{"compound": "monoclinic Ga1 In3 Pt1", "space_group": "C2/m, No. 12", "method": "DFT (r2SCAN)", "electronic density of states N(EF) with SO coupling [per eV per atom]": 0.37}
{"compound": "orthorhombic Fe1 In1 Mg1 O4", "space_group": "Imma, No. 74", "method": "r²SCAN+U", "hole effective mass along the b axis [m0]": 0.75, "hole effective mass along a [m0]": 3.3, "hole effective mass along [001] [m0]": 36}
{"compound": "orthorhombic Al1 Mg2 Zn1", "space_group": "Pmmm, No. 47", "method": "DFT (r2SCAN)", "interband imaginary permittivity ε″ at 0.5 eV": 141, "interband imaginary permittivity ε″ at 0.75 eV": 53, "interband imaginary permittivity ε″ at 1 eV": 32, "interband imaginary permittivity ε″ at 1.25 eV": 29, "interband imaginary permittivity ε″ at 1.5 eV": 24, "interband imaginary permittivity ε″ at 2 eV": 26}
{"compound": "tetragonal Ir1 La2 Pd1 Zn1", "space_group": "P4/nmm, No. 129", "method": "DFT (r2SCAN)", "lightness (L*)": 78, "CIELAB a*": 5, "CIELAB yellow-blue coordinate b*": 2, "C* (CIELAB color)": 5}
{"compound": "orthorhombic Cs1 F5 Ni1 Pd1", "space_group": "Imma, No. 74", "method": "r²SCAN+U", "hole effective mass along a [m0]": 0.49, "hole effective mass along [001] [m0]": 13, "hole effective mass along the b axis [m0]": 20}
{"compound": "W5Mo", "space_group": "Cmmm", "method": "DFT (r2SCAN)", "modulus of rigidity (G) [GPa]": 156, "Young's modulus (Y) [GPa]": 400, "Poisson ratio": 0.29, "density [g cm⁻³]": 17.7, "bulk modulus B [GPa]": 312, "universal anisotropy index A^U": 0.04}
{"compound": "tetragonal Au2 Na1 O4", "space_group": "I4₁/a, No. 88", "method": "hybrid DFT (HSE06)", "computed energy gap [eV]": 0.00}
{"compound": "orthorhombic Ca1 Cs2 Hg1 Sb2", "space_group": "Ibam, No. 72", "method": "r²SCAN+rVV10", "Cs 5p orbital occupancy per atom": 6.0, "occupied Cs 5p band center relative to the valence band maximum [eV]": -9.41, "Hg 5d orbital occupancy per atom": 10, "occupied Hg 5d band center relative to the valence band maximum [eV]": -6.57, "Sb 5s orbital occupancy per atom": 1.8, "occupied Sb 5s band center relative to the valence band maximum [eV]": -8.14}
{"compound": "HfV6Sn4", "space_group": "R-3m", "method": "DFT (r2SCAN)", "average Bader charge of Hf [e]": 1.40, "average Bader charge of V [e]": 0.53, "average Bader charge of Sn [e]": -1.14}
{"compound": "tetragonal Ca1 Ga2 Pd1 Pt1", "space_group": "P4/nmm, No. 129", "method": "DFT (r2SCAN)", "lightness (L*)": 85, "CIELAB a*": -2, "CIELAB yellow-blue coordinate b*": 8, "C* (CIELAB color)": 8}
{"compound": "La12In3Bi", "space_group": "P4/mmm", "method": "DFT (r2SCAN)", "spin contribution to the total magnetic moment with SOC [μB per formula unit]": 1.11}
{"compound": "PuO(AsO4)", "space_group": "C2/c", "method": "DFT (r2SCAN)", "heat of formation [eV/atom]": -2.13}